InGaZnO₄ in a low-density amorphous state at 5.24 g/cm³, O atom (bonded to 1 In and 2 Ga; 3.05 Å from the defect) at interstitial H (charge -1; as H on metal; nearest metals Zn at 1.7 Å, Zn at 1.8 Å, In at 3.1 Å, In at 3.4 Å and Zn at 3.7 Å) by LAK on r2SCAN geometries (remark: such values missed their lab check; a learned potential made the glass; the structure isn't a minimum in HSE06; usually not the lowest form at this charge; includes a lasting rearrangement of the glass) -> oxygen-17 quadrupolar coupling C_Q 4.77 MHz